Calculated properties

With r2SCAN, we obtain for the (011) surface of YNiAg (space group Cmcm) (no spin) a WF of 3.47 eV.

Calculations on the In3Tm5(10-12) surface (space group P63/mcm) with r2SCAN yield a WF of 3.74 eV.

Calculations on the BiPd(10-11) surface (space group P63/mmc) with r2SCAN+rVV10 yield a WF of 4.46 eV.

Calculations on the (111) surface of Nb6IrGa (space group Pm-3) with r2SCAN yield a WF of 3.87 eV.

Calculations on the Sc5Si6(151) surface (space group Cmmm) with r2SCAN yield a WF of 4.06 eV.

With r2SCAN, we obtain for the (130) surface of ZrRhZn (space group Cmcm) a WF of 3.88 eV.

Calculations on the Ga3BiTe2(001) surface (space group I4/mmm) with RPBE yield a WF of 4.61 eV.

Calculations on the (10-17) surface of Ta4Nb3 (space group R-3m) with r2SCAN yield a WF of 4.71 eV.

With r2SCAN, we obtain for the BeCo5Fe2(201) surface (space group Pbam) a WF of 4.79 eV.

With r2SCAN+rVV10, we obtain for the marcasite-type osmium diphosphide(101) surface a WF of 5.11 eV.

Calculations on the Fe3MnTa2(11-20) surface (space group P63/mmc) with r2SCAN yield a WF of 4.17 eV.

With r2SCAN, we obtain for the Ta3C2(0001) surface (space group R-3m) a WF of 4.89 eV.